{"compound": "GaN (cubic, dopant Mg, dopant density 10^17/cm³, growth temp. 1050 °C, anion share 1)", "method": "VASP (PBEsol with hybrid band edges)", "acceptor ionization energy [eV]": 0.127}